{"formula": "ordered Mg₀.₂₅Cd₀.₇₅S₀.₃₇₅Se₀.₆₂₅", "sg": "Cm", "case": "+1% biaxial strain in the (001) plane", "xc": "r²SCAN", "CBM effective mass [m_e]": 0.15}
{"formula": "cubic SrTiO3", "sg": "Pm-3m", "xc": "MACE-MPA-0 (machine-learned potential)", "total-energy difference E − E_Amm2 [meV per atom]": 1.66}